DFT results

At the PET-OMat-S (machine-learned potential) level, a substitutional ruthenium impurity at the zinc site (RuZn) in LiNbO3-type ZnSnO3 (sublattice concentration 1/8) shows an energy of substitution of 2.79 eV.
At the r²SCAN level, a substitutional phosphorus impurity at the oxygen site (PO) in SrBi2O6 (space group P-31m) (sublattice concentration 1/18) shows an avg. dopant–NN distance (2 neighbors) of 2.151 angstrom and a volume change per atom of 6.419 %.
In experiments on AuCu (tetra-auricupride, P4/mmm), the density is 15.03 g/cm³. According to r²SCAN, AuCu (space group Pm-3m) has a unit-cell parameter a of 3.072 angstrom, a density ρ of 14.92 g/cm3, a mean distance to the closest neighbouring atom of 2.661 angstrom and a shortest nearest-neighbor distance of 2.661 angstrom.
At the r²SCAN level, In3Ga2Sb5 (space group F222) shows a unit-cell parameter a of 6.376 angstrom, a b-axis lattice constant of 6.377 angstrom and a unit-cell parameter c of 32.08 angstrom.